Computed values

Formula	Space group	System	Functional	Remark	ρ(295 K) of a square wire, w = h = 5 nm [uOhm cm]	ρ(295 K) of a square wire, w = h = 10 nm [uOhm cm]	ρ(295 K) of a square wire, w = h = 20 nm [uOhm cm]
hexagonal LuRh3B2	No. 191	(0001) top surface, current in that plane and perpendicular to [11-20], single crystal with fully diffuse surfaces	r2SCAN + a Boltzmann size-effect model	not checked against measurements; its bulk resistivity comes from a calculation that missed its lab check	173	131	109